Calculated properties

HSE predicts that AuNaO8S2 in P21/c has a calculated energy gap between occupied and unoccupied states of 3.523 eV.

HSE predicts that the (11-20) Ir3Pt surface in R-3m (4.1 Å thick layer) has an E_vac − E_F of 4.68 eV.

GGA-PBEsol gives AgIn3Pt2Y3 in P31m an electronic density of states near the Fermi level (within about 0.4 eV) of 0.497 states/eV per atom.

r²SCAN+D3(BJ) predicts that the Bi_{W} defect (next to 5 S and 1 Te) in a sheet of ordered WS1.5Te0.5 (1/12 substitution) has a substitutional energy of 4.58 eV.

r²SCAN predicts that Ge2Si3Sn in Cm has a lattice parameter along the a axis of 13.37 Å, a b of 4.017 Å and a unit-cell edge length c of 5.711 Å.

HSE gives Ti substituting for Zr (site 1 of 2) in Zr4C2TeSe in P-6m2 (1 in 16) an electronic density of states near the Fermi level (within about 0.4 eV) of 0.201 states/eV per atom.

r²SCAN gives GeLa2Rh in Amm2 an electronic density of states near the Fermi level (within about 0.4 eV) of 0.746 states/eV per atom.

GGA-PBEsol predicts that the (100) ordered InP0.5As0.5 surface in Pmn21 (8.5 Å thick layer) has a calculated smallest direct gap of 1.048 eV.

r²SCAN predicts that the B_{C} defect in CN3Zr4 in P-1 (1/4 substitution) has a substitutional energy of 0.97 eV.

r²SCAN gives the (100) PtSr2Zn surface in P21/m (5.8 Å thick layer) an electronic density of states near the Fermi level (within about 0.2 eV) of 0.534 states/eV per atom.

r²SCAN predicts that the neutral B_{i} defect in Al2AsB4N5 in R3 (48 atoms per supercell, pure elements as reference) has an E_form of 2.52 eV.

GGA-PBEsol predicts that the (100) surface of IrPt3 in P4/nmm (8.2 Å film) has an electronic density of states near the Fermi level (within about 0.2 eV) of 1.682 states/eV per atom.

GGA-PBEsol predicts that InNScZn in Cmcm (remark: doubtful: the cell and its end members may not have kept one structure) has an E_mix (ref. Sc2ZnN and In2ZnN, both Cmcm) of -191.0 meV per atom.

MS-B86bl predicts that Pb substituting for Ag (site 2 of 4) in AgAl in Fmm2 (1 in 12) has an electronic density of states near the Fermi level (within about 0.4 eV) of 0.365 states/eV per atom.

r²SCAN+SOC gives the neutral V_{Mg} defect (site 1 of 3) in As3CdCsMg3 in Pmm2 (32 atoms per supercell, pure elements as reference) (remark: doubtful: it includes the strain energy of another functional's geometry) an E_form of 3.22 eV.

r²SCAN gives the neutral V_{Ti} defect in Al2OTi6 in Fm-3m (36-atom supercell) a mean radial displacement of the defect's first coordination shell (positive outward) of 0.079 Å and a maximum displacement of a host atom from its unrelaxed position of 0.079 Å.

r²SCAN gives V substituting for Co in Mn2CoGa in F-43m (1 in 8) (remark: doubtful) a substitutional energy of -0.23 eV.

r²SCAN+SOC gives In substituting for Au (site 3 of 4) in Au4Ga3Sb3 in P3m1 (1 in 12) (remark: doubtful: it includes the strain energy of another functional's geometry) a substitutional energy of 0.79 eV.

MS0 gives the Cu_{Ge} defect in phenacite-type germanium nitride (1/18 substitution) a cell spin magnetic moment of 3 μB and a largest atomic spin magnetic moment of 0.834 μB.

GGA-PBEsol predicts that La2PtSe in R-3m has a frequency of the lowest Γ-point optical mode (negative values denote imaginary frequencies) of 75.10 1/cm.

In the lab, CaF2 (Fm-3m) shows a band gap of 12.0 eV (approximate value). r²SCAN predicts that CaF2 in P42/mnm has a calculated bandgap energy of 7.60 eV.

PET-OMat-S (machine-learned potential) predicts that CRhV2 in P63/mmc has a c44 of 71.50 GPa, a Poisson's ratio (Voigt–Reuss–Hill average) of 0.301, a speed of sound (longitudinal, polycrystalline) of 6.890 km/s, a polycrystalline shear wave velocity of 3.675 km/s and a Debye characteristic temperature from elastic data of 540.1 K.

WC gives Cu2Fe3Ni3 in Cmmm an electronic density of states near the Fermi level (within about 0.4 eV) of 0.825 states/eV per atom, a degree of spin polarisation around E_F of -56.21 % and a largest atomic spin magnetic moment of 2.751 μB.

PET-OMAD-S (machine-learned potential) gives the neutral Hf_{In} defect in CHfInSc2 in P4/mmm (30 atoms per supercell, pure elements as reference) an E_form of 2.95 eV.